{"compound": "AgAuGaSc(110)", "space_group": "#216", "system": "6.9 Å film", "method": "vdW-DF", "remark": "doubtful: it includes the strain energy of another functional's geometry", "surface energy [J/m²]": 0.99}
{"compound": "CMn₆N₂(112̄0)", "space_group": "#162", "system": "7.1 Å film", "method": "GGA-PBEsol", "surface energy [J/m²]": 2.73}
{"compound": "Co₄Rh₃(112̄0)", "space_group": "#160", "system": "6.5 Å film", "method": "vdW-DF-C09", "remark": "doubtful: it includes the strain energy of another functional's geometry", "surface energy [J/m²]": 3.07}
{"compound": "Ge₆Ta₂W(001)", "space_group": "#21", "system": "13.4 Å film", "method": "MACE-MPA-0 (machine-learned potential)", "surface energy [J/m²]": 1.36}
{"compound": "Mg₅Pt₃(101)", "space_group": "#140", "system": "11.7 Å film", "method": "HISS", "remark": "doubtful: it includes the strain energy of another functional's geometry", "surface energy [J/m²]": 1.09}
{"compound": "orthorhombic silver indium sulfide(100)", "system": "3.5 Å film", "method": "r²SCAN", "surface energy [J/m²]": 0.36}
{"compound": "YScAuAg", "space_group": "F-43m", "system": "(110) surface, 4.9 Å film", "method": "HSE", "remark": "doubtful: it includes the strain energy of another functional's geometry", "surface energy [J/m²]": 1.05}
{"compound": "CaSiZn(112̄0)", "space_group": "#194", "system": "10.4 Å film", "method": "optB86b-vdW", "remark": "doubtful: it includes the strain energy of another functional's geometry", "surface energy [J/m²]": 1.28}
{"compound": "Ga₃La(001)", "space_group": "#12", "system": "6.9 Å film", "method": "GGA-PBEsol", "surface energy [J/m²]": 1.12}
{"compound": "Pt₃SSe₃Te₂(010)", "space_group": "#8", "system": "3.9 Å film", "method": "GGA-PBEsol", "surface energy [J/m²]": 0.54}
{"compound": "avogadrite (KBF4)", "space_group": "Pnma", "system": "(010) surface, 8.2 Å film", "method": "HSE", "surface energy [J/m²]": 0.18}
{"compound": "PtRhScY(110)", "space_group": "#99", "system": "11.7 Å film", "method": "HSE", "remark": "doubtful: it includes the strain energy of another functional's geometry", "surface energy [J/m²]": 1.17}
{"compound": "Al₃NbTi₂(100)", "space_group": "#65", "system": "9.9 Å film", "method": "r²SCAN", "surface energy [J/m²]": 1.85}
{"compound": "Co₂Mo₃NiSi₃(112̄0)", "space_group": "#156", "system": "7.6 Å film", "method": "GGA-PBEsol", "surface energy [J/m²]": 2.21}
{"compound": "Co₂Ga₃RhZr₃(101̄0)", "space_group": "#189", "system": "6.0 Å film", "method": "PET-OMat-S (machine-learned potential)", "surface energy [J/m²]": 1.92}
{"compound": "PtAl3", "space_group": "Pnma", "system": "(100) surface, 10.2 Å film", "method": "r²SCAN", "surface energy [J/m²]": 1.59}
{"compound": "MgO₃Zn₂(112̄0)", "space_group": "#164", "system": "9.0 Å film", "method": "AM05", "remark": "doubtful: it includes the strain energy of another functional's geometry", "surface energy [J/m²]": 2.02}
{"compound": "Al₄GaIr(010)", "space_group": "#141", "system": "4.2 Å film", "method": "HSE", "remark": "doubtful: it includes the strain energy of another functional's geometry", "surface energy [J/m²]": 1.36}
{"compound": "NSc₂Sn(112̄0)", "space_group": "#194", "system": "8.2 Å film", "method": "r²SCAN+SOC", "remark": "doubtful: it includes the strain energy of another functional's geometry", "surface energy [J/m²]": 1.51}
{"compound": "VSn", "space_group": "P6/mmm", "system": "(10-11) surface, 7.6 Å film", "method": "PET-OMat-S (machine-learned potential)", "surface energy [J/m²]": 1.59}
{"compound": "Ag₂Ba₂CaS₄(010)", "space_group": "#12", "system": "6.1 Å film", "method": "MACE-MPA-0 (machine-learned potential)", "surface energy [J/m²]": 0.79}
{"compound": "Ga₆Mg₅Zn(001)", "space_group": "#71", "system": "6.3 Å film", "method": "r²SCAN", "surface energy [J/m²]": 0.74}
{"compound": "Au₂Pd(101̄1)", "space_group": "#166", "system": "3.7 Å film", "method": "SG4", "remark": "doubtful: it includes the strain energy of another functional's geometry", "surface energy [J/m²]": 1.56}
{"compound": "CuGaZr(112̄0)", "space_group": "#187", "system": "10.4 Å film", "method": "LDA", "remark": "doubtful: it includes the strain energy of another functional's geometry", "surface energy [J/m²]": 2.35}